Crystal; Symmetry; Functional; ΔH_mix relative to Sn₂Si₄C₅Ge (Pm) and Pb₂Si₄C₅Ge (Pm) [meV atom⁻¹]
SnPbSi₄C₅Ge; Pm; PBE; -9.300